GaP, slab cut parallel to the (0001) plane, around 13 Å in thickness by PBE → unit-cell edge length a 3.881 Å, mean distance to the closest neighbouring atom 2.339 Å, thickness between the outermost atoms 10.47 Å
tetragonal In5AlN6 (space group No. 115), C_N (site 3 of 3), 8.33% C doping by PBEsol → unit-cell edge length a 3.453 Å, length of lattice vector c 14.80 Å, average of the 4 shortest interatomic distances from the doping site 2.095 Å, per-atom volume change ΔV/V_0 1.094 %
monoclinic Ni3Cu3Sn2 (space group No. 6), Cd_Sn (site 2 of 2), 12.5% Cd doping by r2SCAN → unit-cell edge length a 4.602 Å, cell length b 4.277 Å, length of lattice vector c 5.343 Å, average of the 12 shortest interatomic distances from the doping site 2.682 Å, per-atom volume change ΔV/V_0 -0.219 %
trigonal InGaSSe (space group No. 156) by PBE+D3(BJ) → unit-cell edge length a 3.811 Å, length of lattice vector c 16.11 Å, ρ 4.845 g/cm^3, mean distance to the closest neighbouring atom 2.510 Å, mean layer spacing 8.056 Å